DFT results

Calculations on gaseous SiBr3I (name: tribromoiodosilane) with r²SCAN-D4//ωB97X-D3(BJ) (remark: this method's mean absolute error is over its lab check's limit) yield an ionization energy without geometry relaxation of 9.50 eV.
Calculations on gaseous RuO (name: ruthenium monoxide) with B2GP-PLYP-D3(BJ)//ωB97X-D3(BJ) yield an ionization energy without geometry relaxation of 8.48 eV.
With r²SCAN-D4//ωB97X-D3(BJ), we obtain for gaseous SiF3(OMe) (name: trifluoro(methoxy)silane) (remark: not checked against measurements) an ionization energy without geometry relaxation of 11.75 eV and an adiabatic IE of 10.89 eV.
With r²SCAN-D4//ωB97X-D3(BJ), we obtain for gaseous Mo(O)MeCl (name: chloro(methyl)oxomolybdenum) (remark: not checked against measurements) an ionization energy without geometry relaxation of 9.04 eV, an adiabatic IE of 8.20 eV, a vertical EA of 1.27 eV, an adiabatic EA of 1.38 eV and a vertical detachment energy of the anion of 1.41 eV.
Calculations on gaseous HNO3 (name: nitric acid) with CCSD(T)//ωB97X-D3(BJ) yield an ionization energy without geometry relaxation of 12.53 eV.
With ωB97M-V//ωB97X-D3(BJ), we obtain for gaseous CF3CN (name: trifluoroacetonitrile) an ionization energy without geometry relaxation of 14.03 eV, an adiabatic IE of 13.55 eV and an adiabatic EA of 0.09 eV.
Calculations on gaseous [LiF]2 (name: lithium fluoride dimer) with r²SCAN-D4//ωB97X-D3(BJ) (remark: not checked against measurements) yield an ionization energy without geometry relaxation of 11.34 eV and an adiabatic IE of 9.92 eV.
Calculations on gaseous AlH2Et (name: ethyldihydridoaluminium) with B2GP-PLYP-D3(BJ)//ωB97X-D3(BJ) yield an ionization energy without geometry relaxation of 9.83 eV and an adiabatic IE of 8.85 eV.
With B2GP-PLYP-D3(BJ)//ωB97X-D3(BJ), we obtain for gaseous Mo(C6H6) (name: (benzene)molybdenum) (remark: not checked against measurements) an ionization energy without geometry relaxation of 5.95 eV, an adiabatic IE of 5.95 eV, a vertical EA of 0.48 eV, an adiabatic EA of 0.56 eV and a vertical detachment energy of the anion of 0.52 eV.
With ωB97M-V//ωB97X-D3(BJ), we obtain for gaseous SiHF2Cl (name: chlorodifluorosilane) an ionization energy without geometry relaxation of 12.75 eV and an adiabatic IE of 12.15 eV.
With CCSD(T)//ωB97X-D3(BJ), we obtain for gaseous SbH2(tBu) (name: (tert-butyl)dihydridoantimony) (remark: not checked against measurements) an ionization energy without geometry relaxation of 8.72 eV and an adiabatic IE of 8.25 eV.
With B2GP-PLYP-D3(BJ)//ωB97X-D3(BJ), we obtain for gaseous FeI2(CO)3 (name: tricarbonyldiiodoiron) (remark: not checked against measurements; a ground state's spin is unsure; spin-contaminated) an ionization energy without geometry relaxation of 8.44 eV.
With B2GP-PLYP-D3(BJ)//ωB97X-D3(BJ), we obtain for gaseous AlH2(NEtMe2) (name: (ethyldimethylamine)dihydridoaluminium) (remark: not checked against measurements) an ionization energy without geometry relaxation of 5.95 eV, an adiabatic IE of 4.98 eV, an adiabatic EA of 0.14 eV and a vertical detachment energy of the anion of 0.65 eV.
Calculations on gaseous Hf(vinyl)(OMe)3 (name: trimethoxo(vinyl)hafnium) with PBE0-D3(BJ)//ωB97X-D3(BJ) (remark: not checked against measurements) yield an ionization energy without geometry relaxation of 8.98 eV and an adiabatic IE of 8.08 eV.
With B2GP-PLYP-D3(BJ)//ωB97X-D3(BJ), we obtain for gaseous BCl3(OMe2) (name: trichloro(dimethyl ether)boron) (remark: not checked against measurements) an ionization energy without geometry relaxation of 10.35 eV, an adiabatic IE of 9.80 eV and an EA_ad (anion is a loosely bound fragment complex) of 1.77 eV.
With PBE0-D3(BJ)//ωB97X-D3(BJ), we obtain for gaseous HfH2Cl2 (name: dichlorodihydridohafnium) (remark: not checked against measurements) an ionization energy without geometry relaxation of 10.96 eV, an adiabatic IP (cation undergoes rearrangement) of 9.03 eV, a vertical EA of 0.69 eV, an adiabatic EA of 0.89 eV and a vertical detachment energy of the anion of 1.48 eV.
Calculations on gaseous SbH2(iPr) (name: dihydrido(isopropyl)antimony) with PBE0-D3(BJ)//ωB97X-D3(BJ) (remark: not checked against measurements) yield an ionization energy without geometry relaxation of 8.71 eV and an adiabatic IE of 8.26 eV.
Calculations on gaseous GeCl3 (name: trichlorogermyl radical) with ωB97M-V//ωB97X-D3(BJ) (remark: not checked against measurements) yield an ionization energy without geometry relaxation of 9.64 eV, an adiabatic IE of 8.49 eV, a vertical EA of 2.90 eV, an adiabatic EA of 3.87 eV and a vertical detachment energy of the anion of 4.50 eV.
Calculations on gaseous SeHCl (name: chlorohydridoselenium) with B2GP-PLYP-D3(BJ)//ωB97X-D3(BJ) (remark: not checked against measurements) yield an ionization energy without geometry relaxation of 9.48 eV, an adiabatic IE of 9.41 eV, a vertical EA of 0.34 eV and a vertical detachment energy of the anion of 3.03 eV.
With r²SCAN-D4//ωB97X-D3(BJ), we obtain for gaseous AlCl3(SMe2) (name: trichloro(dimethyl sulfide)aluminium) (remark: not checked against measurements) an ionization energy without geometry relaxation of 9.92 eV, an adiabatic ionisation potential (AIP) for forming the cation as weakly bound fragments of 9.25 eV, an EA_ad (anion is a loosely bound fragment complex) of 1.25 eV and a vertical detachment energy of the anion (weakly bound fragments) of 4.66 eV.
With B2GP-PLYP-D3(BJ)//ωB97X-D3(BJ), we obtain for gaseous GaMe2(OH2) (name: aquadimethylgallium) (remark: not checked against measurements) an ionization energy without geometry relaxation of 6.30 eV, an adiabatic IE of 5.01 eV, a vertical EA of 0.28 eV, an EA_ad (anion is a loosely bound fragment complex) of 1.11 eV and a vertical detachment energy of the anion (weakly bound fragments) of 1.67 eV.
Calculations on gaseous GeH3(OiPr) (name: isopropoxygermane) with PBE0-D3(BJ)//ωB97X-D3(BJ) (remark: not checked against measurements) yield an ionization energy without geometry relaxation of 9.57 eV and an adiabatic IE of 9.05 eV.
With B2GP-PLYP-D3(BJ)//ωB97X-D3(BJ), we obtain for gaseous CH2FCHF (name: 1,2-difluoroethyl radical) (remark: not checked against measurements) an ionization energy without geometry relaxation of 9.50 eV, a vertical EA of 0.22 eV, an EA_ad (anion is a loosely bound fragment complex) of 2.14 eV and a vertical detachment energy of the anion (weakly bound fragments) of 4.24 eV.
Calculations on gaseous ZrF4(CO) (name: carbonyltetrafluorozirconium) with r²SCAN-D4//ωB97X-D3(BJ) (remark: not checked against measurements) yield an ionization energy without geometry relaxation of 13.03 eV, an adiabatic EA of 1.34 eV and a vertical detachment energy of the anion of 2.49 eV.
Calculations on gaseous Ni(OMe) (name: methoxonickel) with r²SCAN-D4//ωB97X-D3(BJ) (remark: not checked against measurements) yield an ionization energy without geometry relaxation of 7.82 eV, an adiabatic IE of 7.70 eV and a vertical EA of 1.13 eV.
With PBE0-D3(BJ)//ωB97X-D3(BJ), we obtain for gaseous PN (name: phosphorus mononitride) an ionization energy without geometry relaxation of 11.77 eV.
Calculations on gaseous Si(OMe) (name: methoxosilicon) with ωB97M-V//ωB97X-D3(BJ) (remark: not checked against measurements) yield an ionization energy without geometry relaxation of 6.53 eV, an adiabatic IE of 6.03 eV, a vertical EA of 0.21 eV, an adiabatic EA of 0.36 eV and a vertical detachment energy of the anion of 0.51 eV.
With PBE0-D3(BJ)//ωB97X-D3(BJ), we obtain for gaseous MnOBr (name: bromooxomanganese) (remark: not checked against measurements) an ionization energy without geometry relaxation of 10.04 eV, an adiabatic IP (cation undergoes rearrangement) of 9.55 eV, a vertical EA of 2.48 eV, an adiabatic EA of 2.66 eV and a vertical detachment energy of the anion of 2.81 eV.
With PBE0-D3(BJ)//ωB97X-D3(BJ), we obtain for gaseous SO2 (name: sulfur dioxide) an ionization energy without geometry relaxation of 12.42 eV.
Calculations on gaseous Si(O)MeCl (name: chloro(methyl)oxosilicon) with PBE0-D3(BJ)//ωB97X-D3(BJ) (remark: not checked against measurements) yield an ionization energy without geometry relaxation of 10.49 eV, an adiabatic IE of 9.96 eV, an adiabatic EA of 1.12 eV and a vertical detachment energy of the anion of 2.25 eV.
With B2GP-PLYP-D3(BJ)//ωB97X-D3(BJ), we obtain for gaseous AsMe2Ph (name: dimethyl(phenyl)arsine) (remark: not checked against measurements) an ionization energy without geometry relaxation of 8.53 eV and an adiabatic IE of 7.68 eV.
Calculations on gaseous Al(CH2SiMe3)Cl2 (name: dichloro(trimethylsilylmethyl)aluminium) with PBE0-D3(BJ)//ωB97X-D3(BJ) yield an ionization energy without geometry relaxation of 9.70 eV.